DFT results

Task: estimate the r2SCAN+rVV10 result for In$_4$S$_3$ (Pnnm, orthorhombic).
Answer: first-neighbor distance r(In–S) 2.52 angstrom

Q: What does r2SCAN+U give for SrNiPdO4 (Imma)?
A: The first-neighbor distance r(Pd–O) is 2.03 angstrom, the first-neighbor distance r(Ni–O) is 2.09 angstrom and the first-neighbor distance r(Sr–O) is 2.28 angstrom.

Q: What does r2SCAN give for CaAuSb (P6$_3$/mmc, hexagonal)?
A: The first-neighbor distance r(Au–Sb) is 2.69 angstrom and the first-neighbor distance r(Ca–Au) is 3.38 angstrom.

Q: What does r2SCAN give for LaRuIr2Ga4 (R-3m)?
A: The first-neighbor distance r(Ru–Ga) is 2.51 angstrom, the first-neighbor distance r(Ir–Ga) is 2.54 angstrom and the first-neighbor distance r(La–Ga) is 3.12 angstrom.